Simulation summary

compound, symmetry, system, functional, result
tetragonal Na2Co4Zn2O7, P42nm, -, PBE+U, "theoretical gap between filled and empty bands at the mesh's k-points, which can be wider than the band gap (0 if under 0.1 eV) 0.80 eV"
monoclinic SnCrO5, Pm, -, PET-OMAD-S (machine-learned potential), lowest optical phonon at the zone centre (negative if imaginary) -351.0 cm⁻¹
hexagonal Cr3Rh2Sn2, P63/mmc, -, GGA-PBE, energy of formation 0.16 eV/atom
monoclinic GeSi2O6, C2, "[001] axis strained by +2.4%, remaining dimensions unchanged", GLLB-SC, mean electron mass 0.59 m_e
monoclinic Sc2GaN3, C2/m, -, GGA-PBEsol, density 5.240 g/cm³; mean distance to the nearest neighbour 2.173 Å; lattice constant a 13.66 Å; lattice constant b 3.121 Å; lattice constant c 6.169 Å; β of the conventional cell 103.5 °
orthorhombic HfNbGeO6, Imm2, -, GGA-PBEsol, theoretical band gap 0.00 eV
orthorhombic Ni2AgIn3, Cmmm, -, r²SCAN, energy of formation -0.14 eV/atom
rhombohedral Ga2NP, R3m, -0.8% axial strain in the [0001] direction, GGA-PBEsol, lattice constant a 3.517 Å; lattice constant c 17.34 Å; density 4.948 g/cm³; mean distance to the nearest neighbour 2.060 Å; shortest distance from N to its first shell of neighbours 1.946 Å; longest distance from N to its first shell of neighbours 2.101 Å